Calculated properties

r²SCAN on HSE06 geometries gives B on Al's site next to Zr on Al's site in wurtzite AlN in P63mc (charge 0, spin 1/2, about C1 symmetry, nucleus: Al with 4 N at 1.87 to 1.91 Å, 3.03 Å from the atom with the most spin) (remark: the isotropic part lacks core polarization) an isotropic component of the aluminum-27 hyperfine interaction of 39.8 MHz and a ²⁷Al anisotropic hyperfine constant b (A∥ = a + 2b) of 0.48 MHz.

HSE06 predicts that a vacancy–gallium defect pair (V_{Al}–Ga_{Al}) in α-aluminum(III) oxide in R-3c, No. 167 (charge -1, spin 1, about C1 symmetry, nucleus: Al with 6 O at 1.83 to 1.96 Å, 8.25 Å from the atom with the most spin) (remark: the isotropic part lacks core polarization) has an isotropic component of the aluminum-27 hyperfine interaction of -12.4 MHz and a ²⁷Al anisotropic hyperfine constant b (A∥ = a + 2b) of 0.64 MHz.